First-principles data

We ran PBE on a Pb atom occupying a Ga lattice site (Pb_Ga) in In2GaAlO6 (#146) (1 in 4) and found that its cell parameter a is 5.334 Å, its unit cell dimension c is 14.09 Å, its avg. dopant–NN distance (6 neighbors) is 2.305 Å and its volumetric strain based on volume per atom is 4.825 %.
When an ordered GeS0.5Te0.5(11-20) slab (#160) (8.0 Å film) is calculated with HSE06@PBE, the CBM depth below vacuum is 3.79 eV.
When a P atom occupying a S lattice site (P_S) (site 2 of 3) in wurtzite-stannite copper cadmium germanium sulfide (#31) (1 in 16) is calculated with PET-OMat-S (machine-learned potential), the substitution energy E_sub is 1.00 eV.
We ran PBE on the (110) surface of CoNiSi (F-43m) (9.5 Å film) and found that its electron work function is 4.69 eV.
We ran rev-vdW-DF2 on Bi substituting for W in WMoS4 (P-6m2) (1 in 4) (remark: doubtful: it includes the strain energy of another functional's geometry) and found that its substitution energy E_sub is 6.26 eV.
We ran r2SCAN+D3(BJ) on B substituting for C (site 3 of 4) in Zr2Ta5C7 (C2/m) (1 in 21) and found that its average DOS within approximately ±0.4 eV of the Fermi level is 0.270 states/eV per atom.
When a C49-titanium disilicide(100) slab (7.0 Å film) is calculated with PBEsol, the average DOS within approximately ±0.2 eV of the Fermi level is 0.602 states/eV per atom.
We ran SevenNet-l3i5 (machine-learned potential) on CrFeAs2 (Pmc21) (remark: doubtful: it relaxed to a cell whose proportions differ from the given one's by over 8%) and found that its incompressibility is 143 GPa.
When the (11-20) surface of SnGeSSe (R3m) (6.0 Å film) is calculated with PBEsol, the CBM depth below vacuum is 4.08 eV.
When a Pt atom occupying a Cu lattice site (Pt_Cu) in L10 NiCu (1 in 16) is calculated with PBE, the largest atomic spin magnetic moment is 0.178 Bohr magnetons.
We ran PBE on RuNiSi2 (#31) and found that its modulus of rigidity (Hill average) is 114.4 GPa, its VRH Young's modulus is 287.1 GPa, its Poisson's ratio from the Hill-averaged bulk and shear moduli is 0.254, its speed of sound (longitudinal, polycrystalline) is 7.098 km s⁻¹, its S-wave velocity of the polycrystalline material is 4.074 km s⁻¹ and its elastic Debye temperature θD is 573.0 K.
When a TaNO(001) slab (#12) (19.2 Å film) is calculated with rev-vdW-DF2, the ionisation energy is 6.27 eV.
When a neutral Ge-site vacancy (V_Ge) (site 1 of 2) in a sheet of GeAsSe (24-atom cell) is calculated with r2SCAN, the ionisation energy is 5.12 eV.
We ran rev-vdW-DF2 on a B27 titanium monosilicide(001) slab (9.9 Å film) and found that its average DOS within approximately ±0.2 eV of the Fermi level is 0.860 states/eV per atom.
We ran HSE06@PBE on CuPt-ordered Ga2PAs (R3m) and found that its calculated smallest direct gap is 1.804 eV. Experiment gives GaP0.5As0.5 (alloy, F-43m) a smallest direct gap of 2.04 eV (polycrystal, 1e+17 carriers per cm³, 300 K, electroreflectance).
We ran rSCAN on the (0001) surface of alpha-Ga2O3 (R-3c) (4.5 Å film) (remark: doubtful: it includes the strain energy of another functional's geometry) and found that its surface formation energy is 1.57 J m⁻².